Calculated properties

Q: What does r2SCAN+rVV10 give for substitutional K on the B site in h-boron nitride [P63/mmc, hexagonal] (remark: the spin is unsure; this charge state isn't settled)?
A: The local moment on the K atom (charge 0, in its PAW sphere) is 0.00 μB.